When an unsupported (010) nanosheet comprising 6 cationic layers of m-HfO$_{2}$ (P21/c) (biaxial strain ε = +1.5%, bare surfaces) is calculated with HSE06 on r²SCAN+rVV10 geometries (remark: not checked against measurements), the surface energy (mean of both faces, relative to the equally strained crystal) is 1.53 J/m², the energy relative to the bulk monoclinic (P21/c) phase without strain is 437.0 meV per cation, the energy of the equally strained crystal that it was cut from relative to the bulk monoclinic (P21/c) phase without strain is 5.0 meV per cation and the magnitude of the difference between its faces' vacuum levels is 0.00 eV.
When a Ga atom (bonded to 4 O at 1.85 to 1.94 Å) in amorphous indium gallium zinc oxide with an atomic ratio of In:Ga:Zn = 1:1:2 (no defects, quench #1) is calculated with LAK on r²SCAN geometries (remark: such values missed their lab check; a learned potential made the glass), the quadrupole coupling C_Q of ⁷¹Ga is 15.2 MHz.
When the gas-phase reaction HfCl4 + cyclo[NHSiH2NHSiH2] → Hf(cyclo[NSiH2NHSiH2])Cl3 + HCl (second reactant: a molecular model of a silazane ring of two Si; surface modeled: silicon nitride) is calculated with CCSD(T)//ωB97X-D3(BJ) (remark: not checked against measurements; a structure keeps a stray imaginary mode), the reaction enthalpy at 298 K is 39.1 kJ/mol.
When an interstitial Sb atom in porous organosilicate glass (SiCOH) with two methyls per three Si atoms (averaged over cells with only the lowest-energy site of each counted) is calculated with PBEsol on r²SCAN geometries (remark: not checked against measurements; the glass is a bond-switching model), the transition level above valence band (+2/+1) is 0.04 eV, the transition level above valence band (+1/0) is 2.30 eV and the transition level above valence band (0/-1) is 4.23 eV.
We ran r2SCAN on a Zn atom (bonded to 4 O; 2.70 Å from the defect) at an O vacancy holding two H (charge +2; as one H on metal and a hydroxyl; the missing O was bonded to 2 In and 1 Ga; nearest metals Ga at 1.8 Å, In at 2.4 Å, Zn at 2.9 Å, In at 3.0 Å and In at 3.7 Å) in a-InGaZnO$_{4}$ (cooling rate 270 K/ps) (remark: not checked against measurements; a learned potential made the glass; without the cell's charged background, about 0.2 eV higher per unit of positive charge; with the core hole its sign may differ) and found that its initial-state Zn 1s binding-energy shift (relative to its element's mean in the defect-free film) is 0.01 eV and its initial-state Zn 1s binding-energy shift (relative to the same atom without the defect) is 0.28 eV.
When cyclo-[CH(SiI)CHCHCHCH] on Si-terminated NbSi$_{2}$(10-12) is calculated with r²SCAN+rVV10//rev-vdW-DF2 (remark: the same calculation in rev-vdW-DF2 missed its lab check), the formation energy (against HI(g), SiH4(g), CH4(g) and H2(g)) is 4.34 eV.
When the reaction Rh(hfac)(CO)2(g) + Zn(C2H5)2(g) → Rh(s) + Zn(C2H5)(hfac)(g) + 1/2 C2H4(g) + 1/2 C2H6(g) + 2 CO(g) (hfac: hexafluoroacetylacetonate) is calculated with optB88-vdW//rev-vdW-DF2 (remark: this method missed its lab check, putting depositions too far uphill), the electronic reaction energy is 0.44 eV, the reaction free energy with each gas at 1 bar (200 °C) is -1.04 eV, the reaction free energy with each gas at 1 bar (300 °C) is -1.32 eV and the reaction free energy with each gas at 1 bar (400 °C) is -1.60 eV.
When the second transition state (TS2) for breaking the Si-N bond of the Si3N4 model cluster Si(NHSiH$_{3}$)(NH$_{2}$)$_{2}$-NHSiH$_{3}$ with HF$_{2}$⁻(aq) (3 further explicit waters, etchant at 1 mol/L, associative path; at this point: 2 H transfers) is calculated with B3LYP-D4/C-PCM, the Si-N distance (bond to the leaving group) is 1.852 Å and the magnitude of the imaginary frequency is 893 cm-1.
When an O atom (neighbours Ga at 1.80 Å (which has 4 O), Zn at 1.96 Å (4 O), In at 2.16 Å (5 O); 2.72 Å from the defect) at interstitial H (charge -1; as H on metal; nearest metals Zn at 1.6 Å, Zn at 1.9 Å, Zn at 2.6 Å, Zn at 2.8 Å and Zn at 2.9 Å) in amorphous In-Ga-Zn oxide (In:Ga:Zn = 1:1:4) is calculated with r2SCAN (remark: such values missed their lab check; a learned potential made the glass; usually not the lowest form at this charge; includes a lasting rearrangement of the glass), the quadrupole coupling C_Q of ¹⁷O is 4.67 MHz and the field-gradient asymmetry η is 0.43.
When gaseous Ru(CNMe)⁻ (anion of: (methyl isocyanide)ruthenium) is calculated with ωB97M-V//ωB97X-D3(BJ), the ground-state spin multiplicity is 2.
We ran r²SCAN+rVV10 on O$_{3}$/hydroxylated m-ZrO$_{2}$(-111), bridging OH density 4.5 nm⁻² (associative (non-dissociative) adsorption at 0.75 nm⁻²) and found that its deformation energy of the surface is 0.61 eV, its deformation energy of the adsorbate is 0.33 eV, its interaction energy of the deformed adsorbate and surface is -1.91 eV, its nonlocal dispersion term of the adsorption energy is -0.26 eV, its zero-point energy change on adsorption is 0.04 eV and its highest harmonic wavenumber of the adsorbate is 1069 cm-1.
We ran B2GP-PLYP-D3(BJ)//ωB97X-D3(BJ) on the gas-phase dissociative electron attachment e⁻ + La(vinyl)Cl2 → LaCl2⁻ + C2H3 (remark: not checked against measurements) and found that its thermochemical threshold energy at 0 K is 2.14 eV.
We ran rev-vdW-DF2 on the reaction Ru(dmbd)(CO)3* → Ru(CO)3* + dmbd* on Al-terminated RuAl(100) (dmbd: 2,3-dimethylbutadiene) (remark: this method puts whole depositions too far uphill) and found that its reaction energy (each species adsorbed separately) is -2.74 eV.
When the reaction [C11H19O2]* + Ru(tmm)(CO)3 → [C11H19O2]Ru(tmm)(CO)2* + CO (Ru(tmm)(CO)3 = tricarbonyl(trimethylenemethane)ruthenium) at a full inhibitor layer of 2,2,6,6-tetramethyl-3,5-heptanedione (enol) (bound by Hthd + OH* → C11H19O2* + H2O; 1.4 per nm²) on amorphous SiO$_{2}$ with 4.1 OH/nm² (lateral cell area 1.45 nm², under 10 Pa of gas) is calculated with transition-state theory on r²SCAN+rVV10 (remark: not checked against measurements; an unconfirmed saddle; one patch of a glass that a learned potential made; the reference layer relaxed to a lower form; the slab has a lower form; with estimated vibrations), the log10 of the prefactor of the reaction from the adsorbed state in s⁻¹ (250 °C) is 11.9 and the log10 of the rate constant of the reaction from the adsorbed state in s⁻¹ (250 °C) is -11.5.
When ZrSi2 [Cmcm] (r2SCAN structure, axes c < a < b) is calculated with LAK + Boltzmann transport with a constant relaxation time (remark: the same calculation in r2SCAN missed its lab check on Hall coefficients for a constant mean free path; a component's sign depends on the scattering that is assumed; so anisotropic that a polycrystal's value can lie far from the mean), the ordinary weak-field Hall coefficient at 295 K (negative if electron-like) (field along a) is -15.4 ×10⁻¹⁰ m³/C, the ordinary weak-field Hall coefficient at 295 K (negative if electron-like) (field along b) is -0.926 ×10⁻¹⁰ m³/C, the ordinary weak-field Hall coefficient at 295 K (negative if electron-like) (field along c) is -20.0 ×10⁻¹⁰ m³/C and the ordinary weak-field Hall coefficient at 295 K (negative if electron-like) (averaged over directions) is -12.1 ×10⁻¹⁰ m³/C.
We ran ωB97X-D3(BJ) on gaseous SnClI3⁺ (doublet, cation of: chlorotriiodotin) and found that its Hirshfeld charge on the Sn atom is 0.45 e, its Hirshfeld charge on the Cl atom is -0.06 e, its least positive Hirshfeld charge on one I atom is 0.14 e, its most positive Hirshfeld charge on one I atom is 0.24 e, its Hirshfeld spin population on the Sn atom is 0.01 and its Hirshfeld spin population on the Cl atom is 0.00.
We ran r2SCAN on Si substituting for Ru at the coincidence interface of RuAl(110) with Si-terminated 3C-SiC(111) (one solute atom per 1.64 nm², matched at 13:20 surface cells, rotated by 16.1°, SiC strained by 0.8% and -1.3%) (remark: this method missed its lab check; an idealized interface, with no sites tried inside the SiC; the host has moments that may be an artifact) and found that its Rice-Wang change in the work of separation per solute atom (negative if embrittling) (solute on the RuAl fracture surface) is -0.78 eV and its change in the work of separation per area (solute on the RuAl fracture surface) is -0.08 J/m².
We ran HSE06 ΔSCF on r²SCAN+rVV10 geometries on a surface Si atom (bonded to 3 N, and to O of the adsorbate; 0.3 Å below the adsorbate-free surface's top heavy atom) beside reacted acetic acid (split into C2H3O (on N and Si) and OH (on Si)) on bare β-Si3N4(0001) (coverage 0.67 per nm²) (remark: its lab check passed, but had no case like this; the surface is metastable, as it has a lower form; other products may be lower) and found that its core-level Si 2p3/2 binding energy (from the vacuum level of the adsorbate-free surface, calibrated to one measured line) is 107.10 eV and its core-level Si 2p3/2 binding-energy shift (relative to the substrate's own line) is 0.29 eV.
We ran LAK on r²SCAN geometries on an O atom (bonded to 4 In at 2.10 to 2.43 Å) in non-crystalline In-Ga oxide of metal composition In:Ga = 3:1 (no defects, quench #1) (remark: such values missed their lab check; a learned potential made the glass; the sign means little, as η is near 1) and found that its quadrupole coupling C_Q of ¹⁷O is 2.83 MHz.
We ran r²SCAN+rVV10 on the reaction BH3(g) → BH2* + H* (dissociative adsorption) at two bonded surface atoms (bare Ge and bare Ge) on otherwise H-covered Ge(110) (1.36 nm² cell) (remark: this method missed its lab check on barriers) and found that its activation barrier (from the start of the path) is 0.23 eV, its transition-state energy (relative to the separated reactants) is -0.87 eV and its reverse barrier is 0.55 eV.
When the dissociation of gaseous (CF$_{3}$)$_{2}$C=CH$_{2}$ into CF$_{3}$C(CF$_{2}$)CH$_{2}$ and F (parent molecule: hexafluoroisobutene) is calculated with B2GP-PLYP-D3(BJ)//ωB97X-D3(BJ) (remark: not checked against measurements), the bond dissociation energy at 0 K is 4.82 eV.
When an F atom (in F3S; bonded to S; one of 3 alike) of reacted SF6 (split into F3S (on Ru) and 3 × F (on Ru)) on pristine ruthenium (0001) substrate (coverage = 0.99/nm2) is calculated with r²SCAN+rVV10 (remark: other products may be lower), the bond length F-S is 1.59 Å and the height above the adsorbate-free surface's top heavy atom is 3.1 Å.
We ran r²SCAN+rVV10 on anatase-type TiO$_{2}$ ((001) film at +3% biaxial strain, space group P41212, the ideal anatase cell's axes a ≤ b) (remark: this method missed its lab check; r2SCAN+rVV10 missed a lab check of how strain shifts anatase's soft mode) and found that its soft-mode frequency along a is 192 cm-1, its soft-mode frequency along b is 192 cm-1, its soft-mode frequency along c is 112 cm-1, its soft-mode share of the ionic permittivity along a is 0.90, its soft-mode share of the ionic permittivity along b is 0.90 and its soft-mode share of the ionic permittivity along c is 0.45.
We ran HSE06 on r²SCAN geometries on a Ga atom (neighbours O at 1.86, 1.86 and 1.87 Å; nearest metal Zn at 2.96 Å; 1.63 Å from the defect) with the most spin in its sphere at an O vacancy (charge +1; the missing O was bonded to 2 Ga and 1 Zn; nearest metals Ga at 1.6 Å, Zn at 2.0 Å, Ga at 2.9 Å, Zn at 3.0 Å and Ga at 3.4 Å) in non-crystalline Ga-Zn oxide of metal composition Ga:Zn = 1:5 (remark: not checked against measurements; a learned potential made the glass; this method's Ga and In couplings were 30 to 70% too small in two measured radicals; the isotropic part lacks core polarization; this form is never the stable one in HSE06) and found that its isotropic ⁶⁹Ga hyperfine coupling is 2006 MHz, its principal ⁶⁹Ga hyperfine value (smallest in size) is 1932 MHz, its principal ⁶⁹Ga hyperfine value (middle in size) is 1935 MHz and its principal ⁶⁹Ga hyperfine value (largest in size) is 2152 MHz.
We ran r²SCAN+rVV10 on the band of the rock of NH2 bonded to Ga (mixed with the wag of NH2 bonded to Ga; the 3rd highest in wavenumber of 3 such; 2 modes per cell) on GaN(0001) surface with 75% of the surface Ga sites terminated by NH$_{2}$ and 25% by NH$_{3}$ (computational cell 1.0 nm² in area) (remark: the slab has an unscreened polarization field) and found that its harmonic wavenumber (intensity-weighted mean) is 774 cm-1 and its harmonic wavenumber with D in place of H is 570 cm-1.
We ran r2SCAN on interstitial Al in amorphous W$_{2}$N (optimized from starting points in the largest free-volume pockets, avg. over sites) (remark: this method missed its lab check; a learned potential made the glass; other atoms move most in some hops; the glass settled further at some sites; single hops understate the barrier to diffusion) and found that its barrier of the easiest single hop is 1.77 eV and its solution energy at the easiest hop's saddle (against bulk Al) is 1.70 eV.
We ran PBEsol on an SnS-type monolayer of GeS (at +4% strain along the zigzag axis with the other axis held, in a form with the cell's two metals shifted opposite ways, on the polar form's lattice) (remark: not checked against measurements) and found that its energy relative to the polar form is 84.66 meV per 4-atom cell.
When an O atom (bonded to C and Hf; accepting an H bond from O; one of 4 alike) of intact adsorbed Hf(OMe)4 on (2×1)-reconstructed Si(100) surface with one Si–OH and one Si–H per dimer, all Si–OH on the same side of the row (coverage = 0.85/nm2) is calculated with HSE06 ΔSCF on r²SCAN+rVV10 geometries (remark: its lab check passed, but had no case like this), the core-level O 1s binding energy (from the vacuum level of the adsorbate-free surface, calibrated to one measured line) is 535.93 eV.
We ran PBEsol on rescaled r²SCAN geometries on a free-standing 1.16 nm thick (100) film of iridium [Fm-3m, No. 225] (thickness: 6 atomic layers, top-side adsorbate: ordered H at 6.7 atoms/nm², temperature: 300 K, transport direction: [011]) (remark: not checked against measurements) and found that its ballistic conductance per width is 20.7 G₀/nm, its ballistic conductance per cross-sectional area is 1.39 ×10¹⁵ S/m², its ratio to the bulk's ballistic conductance per area is 0.682, its ratio to the bulk's conductivity (at the same constant relaxation time) is 0.499 and its ratio to the clean film's ballistic conductance (along the same crystal direction) is 0.803.
When a C atom (bonded to 3 H and Si; one of 3 alike) of gaseous chlorotrimethylsilane (SiMe3Cl) (in the isolated-molecule limit) is calculated with HSE06 ΔSCF on r²SCAN+rVV10 geometries, the core-level C 1s binding energy (from the vacuum level, calibrated to one measured line) is 290.17 eV and the core-level C 1s binding-energy shift (relative to C bonded to 4 H in gaseous CH4) is -0.67 eV.
We ran r²SCAN+rVV10//rev-vdW-DF2 on C-H bond scission in adsorbed CH to give C* + H* on Al/Sc-terminated Al$_{3}$Sc(111) (remark: the same calculation in rev-vdW-DF2 missed its lab check) and found that its activation barrier from the adsorbed reactant is 1.56 eV.
When the gas-phase reaction between VOCl$_{3}$ and BH$_{3}$ yielding the addition product VH(BH$_{2}$O)Cl$_{3}$ is calculated with ωB97M-V on a saddle from the learned potential OrbMol-v2 (remark: not checked against measurements; DFT didn't confirm this saddle), the transition-state electronic energy relative to the separated reactants (singlet path, step 1 of 2) is -14.5 kJ/mol.